DFT results

Al_Ta substitutional defect at the (101̄2) twin boundary in WC-type TaN, replacing Ta at the most open boundary site, coverage of one solute atom per 0.69 nm² by DFT (r2SCAN) (remark: not checked against measurements) -> segregation energy relative to a substitutional site in bulk TaN (negative = favorable segregation) -1.41 eV